bare W(110) slab, Al atom (bonded to 4 W of the surface) of the adsorbed product of the step AlMe* → Al* + Me* (earlier: AlMe3 monomer dissociates at its bond to Me, then the fragment gives Me to the face), areal coverage of 0.88 per square nanometer by r2SCAN ΔSCF on r2SCAN+rVV10 geometries (remark: its lab check passed, but had no case like this; its calibration, in a metal, may not carry over; the product may have lower forms) -> Al 2p3/2 core-level binding energy relative to EF (calibrated against one experimental peak) 71.58 eV
bare AlN(10-10), surface Al atom (bonded to 3 N, and to Cl of the adsorbate; level with the adsorbate-free surface's top heavy atom; Al-N 1.78 to 1.90 Å, Al-adsorbate Cl 2.29 Å; one of 2 alike) beside intact adsorbed TaCl5, coverage 1.08 per nm² by r2SCAN ΔSCF on r2SCAN+rVV10 geometries (remark: its lab check passed, but had no case like this; partly dissociated, with a bond stretched by over 18%; its calibration, in a metal, may not carry over; at best metastable, as a reacted form is lower) -> EB(Al 2p3/2) (adsorbate-free surface E_vac = 0, calibrated to one experimental line) 77.90 eV
α-cristobalite SiO2(101) surface with 4.9 single silanol groups per nm², Al atom (bonded to 2 C and Cl, and to O of the surface) of intact adsorbed AlEt2Cl, areal coverage of 0.61 per square nanometer by PBEsol ΔSCF on r2SCAN+rVV10 geometries (remark: its lab check passed, but had no case like this; its calibration, in a metal, may not carry over) -> EB(Al 2p3/2) (adsorbate-free surface E_vac = 0, calibrated to one experimental line) 78.85 eV
clean wurtzite ZnO(10-10), Al atom (in C2H6Al; bonded to 2 C, and to 2 O of the surface) of the adsorbed product of the step AlMe3 → AlMe2* + Me*, areal coverage of 0.75 per square nanometer by HSE06 ΔSCF on r2SCAN+rVV10 geometries (remark: its lab check passed, but had no case like this; its calibration, in a metal, may not carry over; the product may have lower forms) -> EB(Al 2p3/2) (adsorbate-free surface E_vac = 0, calibrated to one experimental line) 78.53 eV